{"formula": "monoclinic HfO2", "sg": "P21/c", "case": "Mg on Hf's site next to interstitial Cu, charge -1, atom: O with 2 Hf at 2.02 to 2.11 Å, 1 Mg at 2.10 Å and 1 Cu at 2.16 Å, 2.1 Å from the defect", "xc": "r2SCAN ΔSCF", "remark": "such values missed their lab check", "core-level O 1s binding-energy shift (relative to the same site in the perfect crystal) [eV]": -0.48, "core-level O 1s binding-energy shift (relative to the mean over O's sites in the perfect crystal) [eV]": -0.73, "initial-state part of the O 1s shift (relative to the same site in the perfect crystal) [eV]": -0.38, "final-state (screening) part of the O 1s shift (relative to the same site in the perfect crystal) [eV]": -0.10}